DFT results

formula & case & functional & remark & result \\
\hline
hydroxylated α-cristobalite SiO2(101) (single silanols, 4.9 OH/nm²) & O atom (in C4H12NO3Si; bonded to H and O; accepting an H bond from O, donating an H bond to O) of the adsorbed product of the step O-SiH2(NHtBu)* + O3 → O-SiH(NHtBu)(OOOH)* (earlier: SiH2(NHtBu)2 binds at O-H and loses NHtBu as tBuNH2), coverage 0.61 per nm² & r2SCAN ΔSCF on r2SCAN+rVV10 geometries & not checked against measurements; the product may have lower forms & O 1s initial-state shift vs O bound to O in gaseous O3 -0.84 eV \\
hydroxylated hexagonal La2O3(0001), with 10.0 OH per nm² & surface O atom (bonded to 3 La, and to In of the adsorbate; 0.8 Å below the adsorbate-free surface's top heavy atom) beside the adsorbed product of the step O-H* + InMe3 → O-InMe2* + CH4, coverage 0.83 per nm² & r2SCAN ΔSCF on r2SCAN+rVV10 geometries & its lab check passed, but had no case like this; one of several forms of this termination; the surface is metastable, as it has a lower form; the substrate's O line converged slowly; the product may have lower forms & O 1s CLS in the initial-state approximation, relative to the substrate peak 0.36 eV \\